First-principles data

According to r2SCAN, an O atom (bonded to 2 In and 2 Zn at 1.97 to 2.21 Å) in amorphous In-Ga-Zn-O (In:Ga:Zn = 1:2:1) (quenched structure 4, no defects) (remark: such values missed their lab check; a learned potential made the glass) has a ¹⁷O quadrupole coupling constant (C_Q) of 2.88 MHz and an EFG asymmetry parameter η of 0.36.
According to r2SCAN with semicore states, an O atom (bonded to 4 In at 2.12 to 2.25 Å) in non-crystalline In-Ga oxide of metal composition In:Ga = 2:1 (quenched structure 2, no defects) (remark: such values missed their lab check; a learned potential made the glass; the sign means little, as η is near 1) has a ¹⁷O quadrupole coupling constant (C_Q) of 1.91 MHz.